Computed values

At the MACE-MPA-0 (machine-learned potential) level, RuCuZn2 (P4/mmm) shows a bulk modulus of 151 GPa.

At the r2SCAN meta-GGA level, BaY2O2 (barium yttrium oxide) (No. 139) shows an energy of formation of -2.5 eV/atom.

According to sX-LDA, AgCN (P6mm) has a mean electron mass of 0.44 m_e.

At the DFT-LDA level, CsNa2ScCl6 (cesium sodium scandium chloride) (No. 146) shows an energy of formation of -2.2 eV/atom.